cubic K2InBiI6 in Fm-3m
functional: r2SCAN
computed minimum vertical band gap: 0.173 eV